Computed values

Q: What does HSE06 give for an As_N-Fe_Ga pair in wurtzite GaN (ground-state structure at each charge state q) (remark: not checked against measurements)?
A: The hydrostatic strain-induced shift in formation energy for charge state q = +1 at ΔV/V = -1.5%, with EF at the valence band maximum is 297 meV, the hydrostatic strain-induced shift in formation energy for charge state q = +1 at ΔV/V = +1.5%, with EF at the valence band maximum is -290 meV, the strain-induced shift in formation energy under -2% in-plane biaxial strain on (001), q = +1, EF = E_VBM is 889 meV, the strain-induced shift in formation energy under +2% in-plane biaxial strain on (001), q = +1, EF = E_VBM is -709 meV, the ΔE_form (-1% strain, uniaxial stress ∥ [100], q = +1, EF at VBM, most stable orientation) is 184 meV and the ΔE_form (+1% strain, uniaxial stress ∥ [100], q = +1, EF at VBM, most stable orientation) is -112 meV.